r2SCAN+rVV10 gives a cubic ruthenium aluminide (110)/cubic terbium nitride (100) stack a closest atomic contact across the interface of 2.03 Å and an interfacial dipole of 1.82 eV.

r2SCAN+rVV10 predicts that a tantalum nitride (10-11) [P-62m]/monoclinic Pd7Se2(10-1) stack has a work per unit area to separate the interface into two free surfaces of 3.00 J m⁻², a closest atomic contact across the interface of 2.07 Å and a contact potential difference V_CPD of -0.98 eV.

r2SCAN+rVV10 predicts that a cubic silver(111)/orthorhombic zirconia(210) stack (remark: this method failed a lab check: work of separation) has a work per unit area to separate the interface into two free surfaces of 0.84 J m⁻².

a dielectric-dependent hybrid+SOC gives the β-AlGaO3/β-Ga1.75In0.25O3 heterojunction on β-Ga2O3(010) a conduction band offset (β-Ga1.75In0.25O3 relative to β-AlGaO3) of -1.287 eV, a theoretical Eg(β-AlGaO3) of 6.116 eV and a theoretical Eg(β-Ga1.75In0.25O3) of 4.846 eV.

r2SCAN with HSE06 band edges gives a film of Ta3Mo on a-Al2O3 (remark: a learned potential made the glass; doubtful) a Schottky barrier Φp of 4.531 eV.

r2SCAN+rVV10 gives I4/mmm Pt2Si(101) on P63/mmc AuSn(10-10) a work per unit area to separate the interface into two free surfaces of 1.76 J m⁻², a closest atomic contact across the interface of 2.55 Å and a contact potential difference V_CPD of 0.61 eV.

r2SCAN with HSE06 band edges predicts that MgEr on β-Ga2O3(001) (remark: this method failed its lab check; 4f levels left out) has a Schottky barrier Φn of -0.29 eV and a Schottky barrier Φp of 4.48 eV.

r2SCAN+rVV10 predicts that tin monoxide monolayer contacted by gallium(010) has an energy per unit area to separate the interface into unrelaxed slabs of 0.897 J m⁻², an interlayer distance of 2.422 Å, a contact work function of 4.868 eV and a VL shift on addition of the two-dimensional layer of -1.032 eV.

r2SCAN+rVV10 predicts that a hexagonal Nb2AlC(0001)/tetragonal copper zinc germanium selenide (101) stack has a closest atomic contact across the interface of 2.51 Å and an interfacial dipole of -0.03 eV.

r2SCAN with HSE06 band edges predicts that a nickel antimonide contact to InAlAs2(110) (remark: this method failed a lab check: a barrier's change between two contacts on one III–V crystal; this method failed a lab check: a barrier's change between two nitrides or other such compounds on Si or Ge) has a Schottky barrier Φn of 0.62 eV and a Schottky barrier Φp of 0.74 eV.

HSE06 hybrid DFT gives cubic cadmium sulfide (100) on top of tetragonal AlGaAs2(001) [zincblende (100)], fit 4 (remark: not checked against measurements) a valence band offset (CdS relative to AlGaAs2) of -1.10 eV and a conduction band offset (CdS relative to AlGaAs2) of -0.76 eV.

r2SCAN+rVV10 gives I4/mmm WSi2(001) on R3m GeTe(11-20) (remark: this method failed a lab check: work of separation) a work per unit area to separate the interface into two free surfaces of 1.48 J m⁻².

r2SCAN meta-GGA gives the Si0.5Ge0.5/Si(110) heterostructure with an interfacial Ge or Si atom replaced by Bi (1.19×10¹⁴ per cm²) (remark: the alloy is an ordered stand-in) an energy on the substitutional site in the interior of Si relative to the main interface site of -0.01 eV, a substitutional impurity energy in the fifth atomic plane of silicon, referenced to the principal interfacial site of 0.00 eV, a relative energy (Si site in the 3rd Si atomic layer vs. main interface site) of 0.01 eV, a site energy when replacing a host atom in the second silicon atomic layer, with the main interface site taken as zero of 0.02 eV, a substitutional impurity energy in the first atomic plane of silicon, referenced to the principal interfacial site of 0.03 eV and a site energy w.r.t. the main interface site (substituting for Ge, 1st Si0.5Ge0.5 atomic layer) of 0.00 eV.

r2SCAN+rVV10 gives a cubic iridium(100)/cubic zinc chromite (100) stack a closest atomic contact across the interface of 1.99 Å and an interfacial dipole of 0.58 eV.

r2SCAN meta-GGA gives a niobium disilicide contact to indium phosphide (110) an interfacial energy σ of 1.48 J m⁻².

r2SCAN meta-GGA predicts that a VNi2 contact to 3C-SiC(100) has an interfacial energy σ of 1.58 J m⁻².